First-principles data

r²SCAN predicts that YMn3In9 (C2/m) (remark: doubtful) has a formation enthalpy of -0.09 eV atom⁻¹.

WC predicts that monoclinic Co3PdTe8 (cobalt palladium telluride) (C2/m) (remark: doubtful: it includes the strain energy of another functional's geometry) has a formation enthalpy of -0.13 eV atom⁻¹.

PET-OMat-S (machine-learned potential) gives TiNbCo2Cu (P42/mnm) a formation enthalpy of -0.14 eV atom⁻¹.

LDA gives monoclinic SnGe12C3 (Pm) a formation enthalpy of 0.47 eV atom⁻¹.

PBEsol predicts that tetragonal Ta4WC4 (tantalum tungsten carbide) (I4/m) has a formation enthalpy of -0.59 eV atom⁻¹.

r²SCAN gives tetragonal NaBaTeF (P4/nmm) a formation enthalpy of -2.53 eV atom⁻¹.

LDA predicts that tetragonal Pb2CdO3 (lead cadmium oxide) (I4/mmm) (remark: doubtful: it includes the strain energy of another functional's geometry) has a formation enthalpy of -1.18 eV atom⁻¹.

PBEsol predicts that hexagonal intermetallic Zr2FeIn3 (P63/mmc) (remark: not the ground state) has a formation enthalpy of -0.11 eV atom⁻¹.

r²SCAN gives AgAsF4 (Pmn21) (remark: doubtful: it includes the strain energy of another functional's geometry) a formation enthalpy of -1.74 eV atom⁻¹.

PBEsol gives hexagonal Eu2Zn2SiGe (P-6m2) a formation enthalpy of -0.60 eV atom⁻¹.

rVV10 gives Ca2ZnSb2 (C2/m) (remark: doubtful: it includes the strain energy of another functional's geometry) a formation enthalpy of -0.68 eV atom⁻¹.

HSE06 gives monoclinic intermetallic MnCo2Pt5Ni2 (P2/m) (remark: doubtful: the cell isn't fully relaxed) a formation enthalpy of -0.51 eV atom⁻¹.

PBEsol gives tetragonal Nb6ON5 (I4/mmm) a formation enthalpy of -1.02 eV atom⁻¹.

rev-vdW-DF2 predicts that rhombohedral ZrMo3Se8 (zirconium molybdenum selenide) (R-3m) has a formation enthalpy of -0.63 eV atom⁻¹.

PET-OMat-S (machine-learned potential) gives tetragonal intermetallic Ni2Al3 (I4/mmm) a formation enthalpy of -0.51 eV atom⁻¹. Experiment gives Ni2Al3 (hexagonal, P-3m1) a formation enthalpy of -282.4 kJ/mol (298 K).

r²SCAN predicts that monoclinic Li2CaY3S6 (lithium calcium yttrium sulfide) (C2/m) has a formation enthalpy of -2.23 eV atom⁻¹.